| Crystal | Symmetry | System | Theory | Remark | Result |
|---|---|---|---|---|---|
| wurtzite AlN doped with 16.7% In on the cation sites, with the dopants aligned in continuous columns along the c axis | - | stress-free, Al40In8N48 cell, single domain | r2SCAN+rVV10 | this method missed its lab check | piezoelectric coefficient d33 5.4 pm/V; piezoelectric coefficient d31 -2.3 pm/V; piezoelectric coefficient d15 -3.3 pm/V; film piezoelectric modulus d33,f under substrate clamping, along c 4.00 pm/V |
| one HCl molecule on free-standing monolayer h-BN with a ten-atom hole (two fused rings) whose 8 rim atoms each carry one H | - | the relaxed defect's two sides differ, and one is called the upper, at the transition state for passing through | r2SCAN+rVV10 | within the noise | 5th highest harmonic vibrational frequency of the guest with the sheet fixed 79 cm^-1; imaginary wavenumber of the unstable mode along the path with the membrane kept stationary 79 cm^-1 |
| the gas-phase reaction [Ag(OH)]2 → 2 Ag(OH) | - | - | a collision-limit estimate on CCSD(T)//PBE0-D3(BJ) | not checked against measurements | upper bound on log10(k∞/s⁻¹) at 200 °C -1.6; upper bound on log10(k∞/s⁻¹) at 300 °C 1.7; upper bound on log10(k∞/s⁻¹) at 400 °C 4.0 |
| O₂ bound to hydroxylated monoclinic ZrO₂(1̄11), areal density of bridging OH 4.5/nm² | - | coverage 0.75 per nm², intact | r2SCAN+rVV10 | - | deformation energy of the substrate 0.01 eV; adsorbate distortion energy 0.00 eV; interaction term of the adsorption energy, with adsorbate and surface in their deformed geometries -0.27 eV; nonlocal dispersion component of E_ads -0.13 eV; ΔZPVE upon adsorption 0.02 eV; highest harmonic wavenumber of the adsorbate 1602 cm^-1 |
| wurtzite AlN with Gd on 8.33% of the cation sites | - | (0001) film at +1% biaxial strain, one quasi-random Al44Gd4N48 cell, single domain | r²SCAN | not checked against measurements | e33 1.76 C m⁻²; e31 -0.56 C m⁻²; e15 -0.26 C m⁻²; effective piezoelectric stress coefficient e31,f of a clamped film -1.18 C m⁻² |
| one Ru atom on a substrate-free 1T-TiS₂ single layer with an isolated S vacancy in the upper atomic plane of S | - | - | HSE06+rVV10 on r2SCAN+rVV10 geometries | not checked against measurements | crossing barrier from the upper face to the lower face, with the landed adatom as initial state 1.13 eV; penetration barrier from below, relative to the landing site 1.24 eV |
| SiOCH, modeled as methylated amorphous SiO₂ with 2.8 Si-CH₃ and 1.4 OH per nm² | - | reaction O-H* + Ru(EtCp)(dmpd) → O-Ru(EtCp)* + Hdmpd (Ru(EtCp)(dmpd) = (2,4-dimethylpentadienyl)(ethylcyclopentadienyl)ruthenium) at a full inhibitor layer of bis(dimethylamino)dimethylsilane (bound by SiMe2(NMe2)2 + H* → SiC4H12N* + C2H7N; 0.7 per nm²), 1.45 nm² cell | rev-vdW-DF2//r2SCAN+rVV10 | not checked against measurements; one patch of a glass that a learned potential made; the slab may have a lower form; the top may be a constrained point on the way into the layer | saddle-point energy relative to the isolated reactants 1.23 eV; change in transition-state energy on inhibition, inhibited minus uninhibited, most favourable site on each surface 0.75 eV |
| initially bare CoSi2(111), ending in a Si-Co-Si trilayer, after adsorbing 12.8 H per nm² | - | 1.10 nm² cell | r2SCAN+rVV10 | - | number of broken back bonds per cell 0.0 |
| AgScGe | P6̄2m, No. 189 | r2SCAN structure | LAK + Boltzmann transport with a constant relaxation time | the same calculation in r2SCAN missed its lab check on Hall coefficients for a constant mean free path; the mean Hall coefficient's sign depends on the scattering that is assumed; so anisotropic that a polycrystal's value can lie far from the mean | low-field ordinary Hall constant at 295 K for a field applied along the a direction (positive if hole-like) -16.2 ×10⁻¹⁰ m³/C; normal Hall coefficient at 295 K in a weak magnetic field parallel to c (negative for n-type conduction) 75.4 ×10⁻¹⁰ m³/C; ordinary Hall effect (OHE) coefficient averaged over orientations at 295 K (weak field, negative for electrons) 14.4 ×10⁻¹⁰ m³/C |
| ZB indium monophosphide | - | vacancy on the indium sublattice, charge -2, spin 1/2, about C3v symmetry, nucleus: In with 4 P at 2.56 Å, 6.36 Å from the atom with the most spin, mean of 3 alike | r2SCAN on HSE06 geometries | - | local spin population from Voronoi analysis 0.005 electrons |
| AlBr* + H* → Al* + HBr* on the W(110) surface | - | - | rev-vdW-DF2 | this method puts whole depositions too far uphill | ΔrE for separately adsorbed species 2.15 eV |
| Fd-3m germanium host with phosphorus impurities at 3.12% occupancy of the Ge site (1.4×10²¹ cm⁻³) | - | periodic array of neutral dopants, at the undoped r2SCAN lattice, no spin-orbit coupling, conduction band edge taken at L | LAK on r2SCAN geometries | not checked against measurements | εF − εc for rigid undoped-host bands at matched electron concentration 0.487 eV; electronic density of states at EF from the undoped band structure, rigidly filled with the same number of conduction electrons 7.5e+21 per eV per cm³ |
| aqueous [GeCl(OH)3] | - | tetrahedral, singlet | ωB97M-V/SMD//B3LYP-D4 with no outer waters | - | Ge–Cl Wiberg BO 0.87; lowest Ge–hydroxide bond order (Wiberg) 0.78; maximum Ge–OH Wiberg bond index 0.79 |
| Ru (elemental ruthenium) | P6₃/mmc, No. 194 | ledge along [1̄21̄0] on the (101̄0)-oriented surface, unreconstructed, terrace ending in a close pair of planes, one layer high, from the vicinal (20-21) surface with terraces 8.5 Å wide, second lowest-energy edge termination in PBEsol, whose least coordinated atom is Ru with 6 neighbours | GGA-PBEsol | the same calculation in r2SCAN+rVV10 missed its lab check | step energy per repeat unit along the edge 783 meV; step energy per unit length 291.5 meV/Å |
| Pd₂Ta | Immm, No. 71 | r2SCAN structure, axes a < b < c | HSE06 + Boltzmann transport with a constant mean free path | not checked against measurements | [ρ(B) − ρ(0)]/ρ(0) (orbital, B ⊥ J, mean of three axes, Bλ = 100 T nm) 0.42 %; [ρ(B) − ρ(0)]/ρ(0) (orbital, B ⊥ J, mean of three axes, Bλ = 1000 T nm) 16 %; longitudinal Lorentz-force magnetoresistance Δρ/ρ0 (three-axis mean, B × mean free path = 100 T nm) 0.38 %; longitudinal Lorentz-force magnetoresistance Δρ/ρ0 (three-axis mean, B × mean free path = 1000 T nm) 12 % |
| gas-phase reaction GeCl3(NHMe) → GeHCl3 + HN=CH2 | - | - | transition-state theory on PBE0-D3(BJ) | not checked against measurements | base-10 logarithm of the high-pressure limiting rate constant (in s⁻¹) at 200 °C -21.8; base-10 logarithm of the high-pressure limiting rate constant (in s⁻¹) at 300 °C -15.8; base-10 logarithm of the high-pressure limiting rate constant (in s⁻¹) at 400 °C -11.5 |